* Mo on S's site in free-standing monolayer 2H-MoS2: HSE stable defect charge q (EF = midgap) 0.00 e, most positive stable charge state 1 e, lowest stable charge state -1 e
* isolated F adatom on an unsupported hBN monolayer: rev-vdW-DF2 stable defect charge q (EF = midgap) -1 e
* freestanding monolayer 2H-WS2 with N2 at the S site: r2SCAN+rVV10 stable defect charge q (EF = midgap) 0.00 e